## diamond cubic Si, (B_Si + Coᵢ) complex, charge 0, spin 1, about C3v symmetry, nucleus: Si with 1 B at 2.09 Å and 3 Si at 2.39 Å, 4.26 Å from the atom with the most spin
PBEsol on HSE06 geometries results
remark: the isotropic part lacks core polarization
²⁹Si a_iso: 3.57 MHz
²⁹Si dipolar hyperfine coupling T (A∥ = a_iso + 2T): -0.22 MHz

## alpha-quartz SiO₂, (Mg_Si + Fᵢ) complex, charge -2, spin 1/2, about C1 symmetry, nucleus: Mg with 4 O at 1.89 to 2.19 Å and 1 F at 2.09 Å, part of the defect, 2.19 Å from the atom with the most spin
DD-PBE0 on HSE06 geometries results
remark: the isotropic part lacks core polarization
isotropic part of the ²⁵Mg hyperfine tensor: 1.11 MHz
magnesium-25 anisotropic HFCC b defined by A∥ = a_iso + 2b: -0.53 MHz

## a-InGaZnO₄ obtained at a quenching rate of 3 K ps⁻¹, Ga atom (bonded to 4 O; 2.71 Å from the defect) at interstitial H (charge -1; as a hydroxyl; nearest metals Zn at 2.5 Å, Ga at 2.7 Å, Ga at 2.8 Å, Zn at 2.8 Å and In at 2.9 Å)
r2SCAN meta-GGA results
remark: not checked against measurements; a learned potential made the glass; metals trap two of the electrons, and in HSE06 such forms are almost never as stable as charge +1; without the cell's charged background, about 0.2 eV higher per unit of positive charge; with the core hole its sign may differ
initial-state Ga 1s core-level binding energy shift relative to the Ga average in the defect-free film: -0.14 eV
initial-state Ga 1s core-level binding energy shift relative to the same atom in the defect-free structure: 0.09 eV

## Mo (Im-3m), self-supporting film (orientation (110), thickness 2.9 nm), 13 atomic layers thick, top surface covered by an ordered hydrogen overlayer at 7.1 atoms nm⁻², T = 300 K, current ∥ [1-1-1], from atomic-sphere projections
r2SCAN meta-GGA results
ballistic conductance projected onto layer 6 from the top, normalized to the total: 7.2 %
ballistic conductance projected onto layer 7 from the top, normalized to the total: 7.1 %
ballistic conductance projected onto layer 8 from the top, normalized to the total: 7.3 %
ballistic conductance projected onto layer 9 from the top, normalized to the total: 7.0 %
ballistic conductance projected onto layer 10 from the top, normalized to the total: 7.0 %
ballistic conductance projected onto layer 11 from the top, normalized to the total: 6.9 %

## O adatom on free-standing monolayer 2H-WS₂
dielectric-dependent range-separated hybrid r²SCAN results
stable charge state at midgap Fermi level: 0.00 e
sole stable charge state: 0.00 e

## F atom adsorbed on bare GaSb(110), surface coverage 0.63 /nm²
r²SCAN+rVV10 results
remark: a self-trapped state could be lower; the gap nearly closes, so it's sensitive to the cell and method
min. d(F–Ga), adsorbate F to surface Ga: 1.79 angstrom

## the second transition state in the aqueous cleavage of the Si-N bond of Si(OH)2-NH in the ring Si(OH)2NH(SiH2NH)2 (a cluster model of silicon nitride) by HF2⁻, 3 further explicit waters, etchant at 1 mol/L, associative path; at this point: Si-N breaks
ωB97M-V/SMD//B3LYP-D4 results
Si-N WBO (bond to leaving group): 0.22
charge of the central Si in Knizia's intrinsic atomic orbital scheme: 1.89 e
IAO atomic charge on the departing N atom: -0.98 e

## SiHCl₂⁺ + Cl + 2e⁻ channel in electron ionization of gaseous SiHCl₃
B2GP-PLYP-D3(BJ)//ωB97X-D3(BJ) results
remark: not checked against measurements
thermodynamic threshold (T = 0 K): 12.41 eV

## aqueous cleavage of the Si-H bond of Si(SiH3)3-H (a cluster model of silicon) by HF with H3O⁺, extra explicit H2O: 3, etchant: 1 mol/L, preassociated, pathway: direct, no adduct
LC-ωPBE-D3(BJ)/SMD//B3LYP-D4 results
remark: this method missed its lab check; the change with temperature is unreliable
lg(k/s⁻¹) per bond from Eyring theory at 80 °C and c(preassociated etchant) = 1 mol/L: -6.0

## amorphous mixed oxide of indium, gallium and zinc in the atomic proportions 10:1:1, Ga atom (bonded to 5 O; 3.50 Å from the defect) at interstitial H (charge +1; as a hydroxyl; nearest metals In at 2.5 Å, In at 2.6 Å, In at 2.7 Å, In at 2.9 Å and In at 3.1 Å)
LAK on r²SCAN geometries results
remark: such values missed their lab check; a learned potential made the glass; includes a lasting rearrangement of the glass
gallium-71 quadrupolar coupling C_Q: 7.2 MHz

## amorphous Al₂O₃ with 7.2×10¹⁴ OH/cm², reaction O-H* + HfCp2Cl2 → O-Hf(C5H5)Cl2* + CpH (HfCp2Cl2 = dichlorobis(cyclopentadienyl)hafnium), A = 1.11 nm², P = 10 Pa
transition-state theory on r²SCAN+rVV10 results
remark: this method missed its lab check on sticking probabilities; one patch of a glass that a learned potential made; the slab has a lower form; with estimated vibrations
base-10 logarithm of the Arrhenius A factor for reaction from the adsorbed precursor state in s⁻¹ at 250 °C: 12.4
decadic logarithm of the rate coefficient in s⁻¹ for reaction out of the adsorbed state at 250 °C: 3.9

## amorphous HfO₂ with 6.7×10¹⁴ OH/cm², reaction O-H* + HfCp2Me2 → O-Hf(C5H5)2Me* + CH4 (HfCp2Me2 = bis(cyclopentadienyl)dimethylhafnium) at a full inhibitor layer of (dimethylamino)trimethylsilane (bound by SiMe3(NMe2) + H* → SiC3H9* + C2H7N; 2.5 per nm²), A = 1.19 nm², P = 10 Pa
transition-state theory on ωB97M-V//r²SCAN+rVV10 results
remark: not checked against measurements; one patch of a glass that a learned potential made; with estimated vibrations
kB T² d ln k/dT for the reaction from the adsorbed state at 250 °C: 2.21 eV
decadic logarithm of the rate coefficient in s⁻¹ for reaction out of the adsorbed state at 250 °C: -10.0
log10 of the reverse rate constant in s⁻¹ at 250 °C: -11.0
kB T² d ln k_des/dT for the gaseous product at 250 °C: 0.07 eV
log10(k_des/s⁻¹) of the gaseous product at 250 °C: 12.3
log10 of the reactive sticking coefficient at 250 °C: -20.3